Calculated properties

- InGaF4 (space group C2/c), electrons: HSE06 + spin-orbit coupling Seebeck coefficient α for a doping density of 1e+18/cm³ at 900 K -607 uV/K, Seebeck coefficient α for a doping density of 1e+19/cm³ at 900 K -411 uV/K, Seebeck coefficient α for a doping density of 1e+20/cm³ at 900 K -237 uV/K, Seebeck coefficient α for a doping density of 1e+21/cm³ at 900 K -124 uV/K
- Ag2B2Se3S (space group C2), holes: r2SCAN + spin-orbit coupling Seebeck coefficient α for a doping density of 1e+18/cm³ at 900 K 796 uV/K, Seebeck coefficient α for a doping density of 1e+19/cm³ at 900 K 597 uV/K, Seebeck coefficient α for a doping density of 1e+20/cm³ at 900 K 400 uV/K, Seebeck coefficient α for a doping density of 1e+21/cm³ at 900 K 209 uV/K
- cesium guanidinate (CH$_{4}$CsN$_{3}$) (space group Pnma, #62), CB electrons: r2SCAN + spin-orbit coupling Seebeck coefficient α for a doping density of 1e+18/cm³ at 900 K -767 uV/K, Seebeck coefficient α for a doping density of 1e+19/cm³ at 900 K -568 uV/K, Seebeck coefficient α for a doping density of 1e+20/cm³ at 900 K -369 uV/K, Seebeck coefficient α for a doping density of 1e+21/cm³ at 900 K -166 uV/K
- CaCdPb (space group P-62m, #189), CB electrons: r2SCAN + spin-orbit coupling (remark: The undoped crystal's own electrons and holes change the coefficient by 10 μV/K or more up to 10²¹ per cm³ at 300 K, up to 10²¹ at 600 K and up to 10²¹ at 900 K, and the second set's often at heavier doping and lower temperature too. Those values hang on the overlap, and on giving electrons and holes the same relaxation time. r2SCAN can close a real gap. HSE06 gives these bands no gap) Seebeck coefficient α for a doping density of 1e+18/cm³ at 900 K -59 uV/K, Seebeck coefficient α for a doping density of 1e+19/cm³ at 900 K -59 uV/K, Seebeck coefficient α for a doping density of 1e+20/cm³ at 900 K -58 uV/K, Seebeck coefficient α for a doping density of 1e+21/cm³ at 900 K -39 uV/K
- TbCuPb (space group P6$_{3}$mc, #186), hole carriers: HSE Seebeck coefficient α for a doping density of 1e+18/cm³ at 900 K -26 uV/K, Seebeck coefficient α for a doping density of 1e+19/cm³ at 900 K -26 uV/K, Seebeck coefficient α for a doping density of 1e+20/cm³ at 900 K -24 uV/K, Seebeck coefficient α for a doping density of 1e+21/cm³ at 900 K 9 uV/K
- BaMo$_{2}$O$_{4}$(PO$_{4}$)$_{2}$ (space group P2$_{1}$/c, #14), hole carriers: HSE06 + spin-orbit coupling (remark: The holes are so heavy that they may hop rather than move in bands, which the calculation assumes) Seebeck coefficient α for a doping density of 1e+18/cm³ at 900 K 842 uV/K, Seebeck coefficient α for a doping density of 1e+19/cm³ at 900 K 644 uV/K, Seebeck coefficient α for a doping density of 1e+20/cm³ at 900 K 445 uV/K, Seebeck coefficient α for a doping density of 1e+21/cm³ at 900 K 246 uV/K
- DyIr3B2 (space group P6/mmm), holes: HSE Seebeck coefficient α for a doping density of 1e+18/cm³ at 900 K -17 uV/K, Seebeck coefficient α for a doping density of 1e+19/cm³ at 900 K -17 uV/K, Seebeck coefficient α for a doping density of 1e+20/cm³ at 900 K -17 uV/K, Seebeck coefficient α for a doping density of 1e+21/cm³ at 900 K -16 uV/K
- Ga$_{2}$TaSbO$_{8}$ (space group Cmmm, #65), CB electrons: HSE06 + spin-orbit coupling Seebeck coefficient α for a doping density of 1e+18/cm³ at 900 K -667 uV/K, Seebeck coefficient α for a doping density of 1e+19/cm³ at 900 K -469 uV/K, Seebeck coefficient α for a doping density of 1e+20/cm³ at 900 K -277 uV/K, Seebeck coefficient α for a doping density of 1e+21/cm³ at 900 K -111 uV/K
- tungsten dichloride dioxide (WO$_{2}$Cl$_{2}$) (space group Pmc2$_{1}$, #26), hole carriers: r2SCAN + spin-orbit coupling Seebeck coefficient α for a doping density of 1e+18/cm³ at 900 K 874 uV/K, Seebeck coefficient α for a doping density of 1e+19/cm³ at 900 K 675 uV/K, Seebeck coefficient α for a doping density of 1e+20/cm³ at 900 K 477 uV/K, Seebeck coefficient α for a doping density of 1e+21/cm³ at 900 K 280 uV/K
- calcium magnesium silicide (CaMgSi) (space group Pnma, #62), CB electrons: HSE06 + spin-orbit coupling Seebeck coefficient α for a doping density of 1e+18/cm³ at 900 K -40 uV/K, Seebeck coefficient α for a doping density of 1e+19/cm³ at 900 K -129 uV/K, Seebeck coefficient α for a doping density of 1e+20/cm³ at 900 K -269 uV/K, Seebeck coefficient α for a doping density of 1e+21/cm³ at 900 K -121 uV/K
- La$_{3}$CuSiSe$_{7}$ (space group P6$_{3}$, #173), hole carriers: HSE06 + spin-orbit coupling Seebeck coefficient α for a doping density of 1e+18/cm³ at 900 K 670 uV/K, Seebeck coefficient α for a doping density of 1e+19/cm³ at 900 K 472 uV/K, Seebeck coefficient α for a doping density of 1e+20/cm³ at 900 K 277 uV/K, Seebeck coefficient α for a doping density of 1e+21/cm³ at 900 K 95 uV/K
- BaCaMgP$_{2}$ (space group Cmc2$_{1}$, #36), hole carriers: HSE06 + spin-orbit coupling Seebeck coefficient α for a doping density of 1e+18/cm³ at 900 K 617 uV/K, Seebeck coefficient α for a doping density of 1e+19/cm³ at 900 K 420 uV/K, Seebeck coefficient α for a doping density of 1e+20/cm³ at 900 K 234 uV/K, Seebeck coefficient α for a doping density of 1e+21/cm³ at 900 K 96 uV/K
- Rb$_{2}$SrCr$_{2}$O$_{8}$ (space group R-3m, #166), CB electrons: HSE06 + spin-orbit coupling Seebeck coefficient α for a doping density of 1e+18/cm³ at 900 K -820 uV/K, Seebeck coefficient α for a doping density of 1e+19/cm³ at 900 K -622 uV/K, Seebeck coefficient α for a doping density of 1e+20/cm³ at 900 K -424 uV/K, Seebeck coefficient α for a doping density of 1e+21/cm³ at 900 K -226 uV/K
- CaRu$_{2}$P$_{2}$ (space group I4/mmm, #139), CB electrons: HSE06 + spin-orbit coupling Seebeck coefficient α for a doping density of 1e+18/cm³ at 900 K -2 uV/K, Seebeck coefficient α for a doping density of 1e+19/cm³ at 900 K -2 uV/K, Seebeck coefficient α for a doping density of 1e+20/cm³ at 900 K -2 uV/K, Seebeck coefficient α for a doping density of 1e+21/cm³ at 900 K -2 uV/K
- Ta$_{9}$VO$_{25}$ (space group I-4, #82), hole carriers: r2SCAN + spin-orbit coupling (remark: The holes are so heavy that they may hop rather than move in bands, which the calculation assumes) Seebeck coefficient α for a doping density of 1e+18/cm³ at 900 K 828 uV/K, Seebeck coefficient α for a doping density of 1e+19/cm³ at 900 K 630 uV/K, Seebeck coefficient α for a doping density of 1e+20/cm³ at 900 K 432 uV/K, Seebeck coefficient α for a doping density of 1e+21/cm³ at 900 K 237 uV/K
- WZ aluminum arsenide, hole carriers: HSE06 + spin-orbit coupling Seebeck coefficient α for a doping density of 1e+18/cm³ at 900 K 638 uV/K, Seebeck coefficient α for a doping density of 1e+19/cm³ at 900 K 441 uV/K, Seebeck coefficient α for a doping density of 1e+20/cm³ at 900 K 253 uV/K, Seebeck coefficient α for a doping density of 1e+21/cm³ at 900 K 111 uV/K